DFT results

Sr3Ti2VO9 (No. 12), (100) facet, a half layer of O termination above SrTi | r2SCAN+U | surface energy: 1.18 J/m²
olivine-type sodium tetrachlorozincate, (110) facet, 2 Cl termination above ZnCl | r2SCAN | surface energy: 0.30 J/m²
Ir2MnGa (No. 225), (100) facet, a half layer of MnGa termination above 2 Ir | r2SCAN | surface energy: 2.44 J/m²
K2PdBr4 (P4/mmm), (111) surface, ending in Br over K2PdBr2 | r2SCAN+rVV10 | surface energy: 0.21 J/m²